Computed values

compound, space group, lab value, theory, formation energy [eV per atom]
BiSrKTeO6, "P-1, triclinic", -, r2SCAN, -1.81
SrCu2O2, I41/amd, -, r²SCAN+U, -1.61
HfSb2O4S, "P4/mmm, tetragonal", -, r²SCAN+rVV10, -2.01
CaYPd6B, F-43m, -, r2SCAN, -0.80
calcium monocarbide, "C2/c, monoclinic", -, r2SCAN, -0.19
WIrB4, P-6m2, -, r2SCAN, -0.24
AuAg6Li, "Fm-3m, cubic", -, r2SCAN, -0.09
AlZn2AgSe4, "P-42m, tetragonal", -, r2SCAN, -0.76
niobium dioxide, "Cmmm, orthorhombic", "NbO2 (I41/a): formation enthalpy -799.3 kJ/mol, or -2.761 eV/atom (298 K)", r²SCAN+rVV10, -2.80
Li3LuAt6, C2/m, -, r²SCAN+rVV10, -1.18
orthorhombic zinc tin nitride, "Pna21, orthorhombic", -, r²SCAN+rVV10, -0.15
CoAl5Te3O18, P321, -, r2SCAN, -2.12
inverse spinel nickel gallate, "Imma, orthorhombic", -, r²SCAN+U, -1.85
Bi4Se3S3, "Pmc21, orthorhombic", -, r²SCAN+rVV10, -0.43
titanyl nitrate, "P21/m, monoclinic", -, r²SCAN+rVV10, -1.17
Fe4CrTa3Sb4, "P-43m, cubic", -, r2SCAN, -0.07
Cd3Pt2Rb, "Cmcm, orthorhombic", -, r2SCAN, -0.36
AgTe2, "P-3m1, trigonal", -, r²SCAN+D4, 0.02
B4O3N2, "Fmm2, orthorhombic", -, r²SCAN+rVV10, -1.96
beryllium chromite, "Fd-3m, cubic", -, r²SCAN+U, -2.52
CsLiV2Si4O12, C2/m, -, r²SCAN+U, -2.88
Pb3Ac, "Cmcm, orthorhombic", -, r2SCAN, -0.44
Rb3Zn4As4I, P4/mmm, -, r2SCAN, -0.63
TlPd6Mn, "I4mm, tetragonal", -, r2SCAN, -0.29